## La6RuAu2 in P21/c
r2SCAN results
n(Au 5d) per atom summed over filled states: 9.5
occupied Au 5d band center relative to the Fermi level: -5.05 eV

## CeGaSe2 in P21/m
r2SCAN results
n(Ce 5d) per atom summed over filled states: 1.9
n(Ce 4f) per atom summed over filled states: 1.2
occupied Ce 4f band center relative to the valence band maximum: -0.25 eV
n(Ga 4s) per atom summed over filled states: 1.5
occupied Ga 4s band center relative to the valence band maximum: -4.94 eV
n(Ga 4p) per atom summed over filled states: 1.4

## CsCu3Zn2V2O10Cl in C2
r²SCAN+U results
n(Cs 5p) per atom summed over filled states: 6.0
occupied Cs 5p band center relative to the valence band maximum: -7.82 eV
n(Cu 3d) per atom summed over filled states: 9.2
occupied Cu 3d band center relative to the valence band maximum: -3.43 eV
n(Zn 3d) per atom summed over filled states: 9.9
occupied Zn 3d band center relative to the valence band maximum: -4.98 eV

## Sc2Pd4ZnSn in R-3m
r2SCAN results
n(Sc 3d) per atom summed over filled states: 1.8
occupied Sc 3d band center relative to the Fermi level: -2.68 eV
n(Pd 4d) per atom summed over filled states: 9.4
occupied Pd 4d band center relative to the Fermi level: -3.47 eV
n(Zn 3d) per atom summed over filled states: 10
occupied Zn 3d band center relative to the Fermi level: -7.25 eV

## Ni3GaB in P63/mmc
r2SCAN results
n(B 2p) per atom summed over filled states: 2.7
occupied B 2p band center relative to the Fermi level: -5.20 eV

## Ca3Cu9Al2 in Immm
r2SCAN results
n(Cu 3d) per atom summed over filled states: 9.8
occupied Cu 3d band center relative to the Fermi level: -3.20 eV
n(Al 3p) per atom summed over filled states: 3.0
occupied Al 3p band center relative to the Fermi level: -3.01 eV

## GdCu3Fe4O12 in Im-3
r²SCAN+U results
n(Fe 3d) per atom summed over filled states: 5.6
occupied Fe 3d band center relative to the valence band maximum: -5.51 eV
n(O 2p) per atom summed over filled states: 5.0
occupied O 2p band center relative to the valence band maximum: -2.98 eV

## Ag3Au2Br8 in P-1
r²SCAN+rVV10 results
n(Ag 4d) per atom summed over filled states: 9.9
occupied Ag 4d band center relative to the Fermi level: -2.87 eV
n(Au 5d) per atom summed over filled states: 9.4
occupied Au 5d band center relative to the Fermi level: -4.33 eV
n(Br 4p) per atom summed over filled states: 5.4
occupied Br 4p band center relative to the Fermi level: -3.16 eV

## Sc8AsSe4S3 in R-3m
r2SCAN results
n(Sc 3d) per atom summed over filled states: 1.9
occupied Sc 3d band center relative to the Fermi level: -3.34 eV
n(As 4s) per atom summed over filled states: 1.5
occupied As 4s band center relative to the Fermi level: -11.94 eV
n(As 4p) per atom summed over filled states: 4.1
occupied As 4p band center relative to the Fermi level: -3.68 eV

## C14H15O22S4Sc3 in P-1
r²SCAN+rVV10 results
n(Sc 3d) per atom summed over filled states: 1.1
occupied Sc 3d band center relative to the valence band maximum: -3.35 eV
n(H 1s) per atom summed over filled states: 0.5
occupied H 1s band center relative to the valence band maximum: -5.70 eV
n(C 2p) per atom summed over filled states: 2.7
occupied C 2p band center relative to the valence band maximum: -4.44 eV

## NiAuBi3 in C2/m
r2SCAN results
n(Ni 3d) per atom summed over filled states: 8.9
occupied Ni 3d band center relative to the Fermi level: -1.99 eV
n(Au 5d) per atom summed over filled states: 9.7
occupied Au 5d band center relative to the Fermi level: -4.47 eV
n(Bi 6s) per atom summed over filled states: 1.9
occupied Bi 6s band center relative to the Fermi level: -11.00 eV

## HgGeF5 in P-1
r²SCAN+rVV10 results
n(Hg 5d) per atom summed over filled states: 9.9
occupied Hg 5d band center relative to the valence band maximum: -4.43 eV
n(Ge 4s) per atom summed over filled states: 0.5
occupied Ge 4s band center relative to the valence band maximum: -8.96 eV
n(Ge 4p) per atom summed over filled states: 0.7
occupied Ge 4p band center relative to the valence band maximum: -5.96 eV

## Fr2AcAgCl6 in Fm-3m
r²SCAN+rVV10 results
n(Ag 4d) per atom summed over filled states: 9.9
occupied Ag 4d band center relative to the valence band maximum: -1.53 eV
n(Ac 6d) per atom summed over filled states: 1.7
n(Ac 5f) per atom summed over filled states: 0.5
occupied Ac 5f band center relative to the valence band maximum: -2.21 eV
n(Cl 3p) per atom summed over filled states: 5.5

## Zn2In2Bi in P4/mbm
r2SCAN results
n(Zn 3d) per atom summed over filled states: 10
occupied Zn 3d band center relative to the Fermi level: -7.66 eV
n(In 5s) per atom summed over filled states: 1.6
occupied In 5s band center relative to the Fermi level: -4.60 eV
n(In 5p) per atom summed over filled states: 2.0
occupied In 5p band center relative to the Fermi level: -3.49 eV

## TiPt4In in Cmcm
r2SCAN results
n(In 5p) per atom summed over filled states: 2.0
occupied In 5p band center relative to the Fermi level: -3.58 eV

## Y7Ru2Bi2 in Imm2
r2SCAN results
n(Y 4d) per atom summed over filled states: 1.9
occupied Y 4d band center relative to the Fermi level: -1.66 eV
n(Ru 4d) per atom summed over filled states: 7.6
occupied Ru 4d band center relative to the Fermi level: -1.74 eV
n(Bi 6s) per atom summed over filled states: 1.6
occupied Bi 6s band center relative to the Fermi level: -10.95 eV